* CsCeTeS (space group P-6m2): HSE06 hybrid DFT calculated Eg 2.3 eV
* Cs7O (space group P-6m2): r2SCAN meta-GGA C_abs/V of a small sphere in water (400–700 nm) 11 μm²/μm³, C_abs/V of a small sphere in water (700–1350 nm) 51 μm²/μm³
* SnN2Se2 (space group C2/m): r2SCAN+rVV10 44 component of the elastic stiffness tensor in Voigt notation 4.6 GPa, 55 component of the elastic stiffness tensor in Voigt notation 2.8 GPa, 66 component of the elastic stiffness tensor in Voigt notation 28.1 GPa, 15 component of the elastic stiffness tensor in Voigt notation -1.7 GPa, 25 component of the elastic stiffness tensor in Voigt notation 1.8 GPa, 35 component of the elastic stiffness tensor in Voigt notation -0.4 GPa
* Ti3SbTe3 (space group P6_3/m): r2SCAN+rVV10 plasma frequency 1.11 eV, RMS Fermi velocity 1.74 ×10⁵ m/s, product of resistivity and mean free path 80.9 ×10⁻¹⁶ Ω m², lowest free-carrier plasma energy 0.88 eV, ωp,max 1.45 eV, ρ0λ along the best axis 52.8 ×10⁻¹⁶ Ω m²
* UFeAs2 (space group P4/nmm): r2SCAN meta-GGA Vzz at the Fe nucleus 0.13 ×10²¹ V/m², asymmetry parameter of the electric field gradient at Fe 0.00
* KSrHgBi (space group F-43m): r2SCAN+rVV10 bulk elastic modulus 27 GPa
* La5TeS4 (space group Immm): r2SCAN+rVV10 hyperbolic spectral bandwidth Δ(ħω) 0.00 eV, average imaginary part of the interband relative permittivity (800–2500 nm) 6.8
* CaAgF5 (space group P-1): r2SCAN meta-GGA Vzz at the Ca nucleus -5.21 ×10²¹ V/m², asymmetry parameter of the electric field gradient at Ca 0.24, magnitude of CQ(Ca) 5.14 MHz, frequency of the uppermost Ca NQR line 1.09 MHz
* Rh4Ge3As (space group Pm): r2SCAN meta-GGA ε″ (interband, 3 eV) 16, ε″ (interband, 5 eV) 13
* Cs2RbIn9 (space group I-4m2): r2SCAN shifted to the HSE06 gap static index of refraction (electronic only) 5.87, high-frequency dielectric constant ε∞ 34.4, optical constant n at 589 nm 3.86, zero-frequency electronic birefringence Δn(0) 1.322, birefringence at 589 nm 0.829, direct optical absorption onset E_onset at 1 μm⁻¹ 0.41 eV
* KP (space group P2_12_12_1): r2SCAN+rVV10 44 component of the elastic stiffness tensor in Voigt notation 8.7 GPa, 55 component of the elastic stiffness tensor in Voigt notation 19.2 GPa, 66 component of the elastic stiffness tensor in Voigt notation 6.2 GPa
* SrCu4Sb2 (space group P4_2/mnm): r2SCAN meta-GGA nearest-neighbour Cu–Cu distance 2.54 Å, distance between the nearest copper and antimony atoms 2.68 Å, distance between the nearest strontium and antimony atoms 3.18 Å
* Hf2Mo3Si4 (space group P2_1/c): r2SCAN meta-GGA ε″ (interband, 0.5 eV) 81, ε″ (interband, 0.75 eV) 49, ε″ (interband, 1 eV) 39, ε″ (interband, 1.25 eV) 30, ε″ (interband, 1.5 eV) 27, ε″ (interband, 2 eV) 20
* NbPtGa (space group F-43m): HSE06 hybrid DFT calculated Eg 1.1 eV
* Cs2PaCl7 (space group C2/c): r2SCAN+rVV10 VBM-referenced center of mass of the occupied Cl 3p partial DOS -1.46 eV
* K2AuH (space group Cmcm): r2SCAN+rVV10 convex hull distance ΔE_hull 41 meV/atom, cohesive energy 2.25 eV per atom, D_calc 4.09 g/cm³, ΔHf (incl. SOC) -0.229 eV per atom
* CaSn2F6 (space group C2/c): r2SCAN meta-GGA ⟨V_Bader⟩(Ca) 11.6 Å3, ⟨V_Bader⟩(Sn) 22.8 Å3, ⟨V_Bader⟩(F) 14.2 Å3
* Ti3Rh2 (space group P4/mmm): r2SCAN meta-GGA real dielectric function ε1(633 nm) 0.41, dielectric loss factor ε″ at 633 nm wavelength 15
* Ti3Ta3Sb2 (space group R32): r2SCAN meta-GGA Fermi-level DOS projected onto Ti 3d orbitals (per eV per Ti atom) 1.57, Fermi-level DOS projected onto Ta 5d orbitals (per eV per Ta atom) 1.04, Fermi-level DOS projected onto Sb 5s orbitals (per eV per Sb atom) 0.017, Fermi-level DOS projected onto Sb 5p orbitals (per eV per Sb atom) 0.13
* MgGaVO4 (space group P4_122): r2SCAN+U V/N 10 A^3/atom
* (H3O)AsF6 (space group P-1): r2SCAN + SOC energy separation of the spin-split valence bands 0.00 meV, linear-in-k valence-band spin-splitting parameter 0.00 eV Å, spin-splitting energy ΔE (CB) 0.00 meV, conduction-band spin-splitting coefficient α 0.00 eV Å
* Rb2NaTiCl6 (space group Immm): r2SCAN+U+rVV10 shifted to the HSE06 gap na(589 nm) 1.75, index of refraction along b at a wavelength of 589 nm 1.74, refractive index at 589 nm for light polarized along c 1.73
* FrNa3Li12Ge4O16 (space group I4/m): r2SCAN meta-GGA number of electrons in occupied 4s states per Ge atom 0.5, VBM-referenced center of mass of the occupied Ge 4s partial DOS -5.96 eV, number of electrons in occupied 4p states per Ge atom 1.0, VBM-referenced center of mass of the occupied Ge 4p partial DOS -3.10 eV, number of electrons in occupied 2p states per O atom 5.2, VBM-referenced center of mass of the occupied O 2p partial DOS -1.45 eV
* Ag2CuS2 (space group Immm): r2SCAN meta-GGA unscreened free-carrier plasma energy ħω_p 3.50 eV, minimum unscreened ħω_p over polarizations 1.30 eV, ħω of the lowest plasmon 13.11 eV, onset of interband transitions 0.80 eV, solar absorptance at zero transmittance 66 %, daylight transmittance of a 10 nm film 54 %